Within HSE12s, a freestanding sheet of AlOCl [Pca21, no. 29] (thickness 1 layer) is found to have a calculated smallest direct gap of 6.035 eV.
Within r²SCAN, In substituting for Sn in La4Ag3Sn [I4/mmm] (1 in 4) is found to have an a-axis length of 5.447 angstrom, a c of 15.51 angstrom, a ⟨dNN⟩ (dopant site, 8-fold coordination) of 3.379 angstrom and a relative change in volume per atom of 0.056 %.
Within r²SCAN, the (101) surface of Sc2Cu2Bi [P4/mbm] (10.0 Å film) is found to have a work function Φ of 3.3 eV.
The (11-20) surface of Co3Pt3Ni [R3m] (4.0 Å film) was studied in GGA-PBEsol, where its electronic DOS in a window of about ±0.2 eV centered on the Fermi energy equals 1.377 states/eV per atom, its spin polarization near the Fermi level equals -62.99 % and its highest spin magnetic moment among all atomic sites equals 2.114 μ_B.